Computed values

Within LDA on rescaled PBEsol geometries, the densely packed, square-faceted A step on the (111) facet of Cu (space group Fm-3m) (not reconstructed, height of one monolayer) (remark: not checked against measurements; not resolved from the numerical error) is found to have a step-step repulsion coefficient A (in an energy per length of A/w² for terraces of width w) of -23 meV Å.

Within GGA-PBEsol, the step running along [01-1] that results from misorientation towards (111) on the (211) surface of Mo (space group Im-3m) (not reconstructed, height of one monolayer) (remark: not checked against measurements; not converged with the slab's thickness or the k-mesh; not resolved from the numerical error) is found to have a step-step repulsion coefficient A (in an energy per length of A/w² for terraces of width w) of -401 meV Å.